Computed values

crystal & symmetry & functional & net moment [μB per atom] \\
\hline
SrBeNCl & No. 64 & DFT (r2SCAN) & 0.00 \\
HfOsIr & No. 62 & DFT (r2SCAN) & 0.00 \\